{"formula": "α-Si3N4", "sg": "P31c, #159", "case": "C_Si center, 6c position, (x, y, z) = (0.08, 0.51, 0)", "xc": "r²SCAN with HSE06 band edges", "zero phonon line (hole capture at charge -1) [eV]": 4.39, "relaxation energy (hole capture at charge -1) [eV]": 1.10, "mean phonon energy (hole capture at charge -1) [meV]": 74, "lower bound on the Huang Rhys factor (hole capture at charge -1)": 14.9, "classical barrier to nonradiative capture (hole capture at charge -1) [eV]": 2.46, "emission peak if radiative (hole capture at charge -1) [eV]": 3.29}
{"formula": "ZnInAsTe", "sg": "R3m", "case": "As vacancy", "xc": "r²SCAN+rVV10 with HSE06 band edges", "remark": "further charges may be stable", "zero phonon line (electron capture at charge 0) [eV]": 0.61, "relaxation energy (electron capture at charge 0) [eV]": 0.21, "mean phonon energy (electron capture at charge 0) [meV]": 15, "lower bound on the Huang Rhys factor (electron capture at charge 0)": 14.7, "classical barrier to nonradiative capture (electron capture at charge 0) [eV]": 0.19, "emission peak if radiative (electron capture at charge 0) [eV]": 0.40}
{"formula": "beta-GaSe", "case": "I_Se center", "xc": "r²SCAN+rVV10 with HSE06 band edges", "zero phonon line (hole capture at charge 0) [eV]": 1.32, "relaxation energy (hole capture at charge 0) [eV]": 0.70, "mean phonon energy (hole capture at charge 0) [meV]": 15, "lower bound on the Huang Rhys factor (hole capture at charge 0)": 46.6, "classical barrier to nonradiative capture (hole capture at charge 0) [eV]": 0.14, "emission peak if radiative (hole capture at charge 0) [eV]": 0.62}
{"formula": "2H-WSe2", "case": "Co_i center", "xc": "r²SCAN+rVV10 with HSE06 band edges", "zero phonon line (hole capture at charge 0) [eV]": 0.77, "relaxation energy (hole capture at charge 0) [eV]": 0.17, "mean phonon energy (hole capture at charge 0) [meV]": 29, "lower bound on the Huang Rhys factor (hole capture at charge 0)": 6.0, "classical barrier to nonradiative capture (hole capture at charge 0) [eV]": 0.51, "emission peak if radiative (hole capture at charge 0) [eV]": 0.60}
{"formula": "ilmenite-type ZnGeO3", "sg": "R-3", "case": "O vacancy", "xc": "r²SCAN with HSE06 band edges", "remark": "further charges may be stable", "zero phonon line (hole capture at charge 0) [eV]": 2.93, "relaxation energy (hole capture at charge 0) [eV]": 1.33, "mean phonon energy (hole capture at charge 0) [meV]": 41, "lower bound on the Huang Rhys factor (hole capture at charge 0)": 32.2, "classical barrier to nonradiative capture (hole capture at charge 0) [eV]": 0.48, "emission peak if radiative (hole capture at charge 0) [eV]": 1.60}
{"formula": "BaCuSi2P3", "sg": "P21/m", "case": "O on P's site, site 4f at 0.38 0.55 0.25", "xc": "r²SCAN with HSE06 band edges", "zero phonon line (electron capture at charge 0) [eV]": 0.74, "relaxation energy (electron capture at charge 0) [eV]": 0.21, "mean phonon energy (electron capture at charge 0) [meV]": 35, "lower bound on the Huang Rhys factor (electron capture at charge 0)": 5.8, "classical barrier to nonradiative capture (electron capture at charge 0) [eV]": 0.35, "emission peak if radiative (electron capture at charge 0) [eV]": 0.53}
{"formula": "Ba3Sc4O9", "sg": "R-3m", "case": "O vacancy, site 18h at 0.16 0.84 0.78", "xc": "r²SCAN with HSE06 band edges", "remark": "further charges may be stable", "zero phonon line (hole capture at charge +1) [eV]": 3.26, "relaxation energy (hole capture at charge +1) [eV]": 1.08, "mean phonon energy (hole capture at charge +1) [meV]": 50, "lower bound on the Huang Rhys factor (hole capture at charge +1)": 21.7, "classical barrier to nonradiative capture (hole capture at charge +1) [eV]": 1.11, "emission peak if radiative (hole capture at charge +1) [eV]": 2.19}
{"formula": "M-LiTa3O8", "case": "Ta_Li center", "xc": "DD-RSH-CAM", "zero phonon line (hole capture at charge +3) [eV]": 4.54, "relaxation energy (hole capture at charge +3) [eV]": 1.06, "mean phonon energy (hole capture at charge +3) [meV]": 85, "lower bound on the Huang Rhys factor (hole capture at charge +3)": 12.4, "classical barrier to nonradiative capture (hole capture at charge +3) [eV]": 2.86, "emission peak if radiative (hole capture at charge +3) [eV]": 3.48}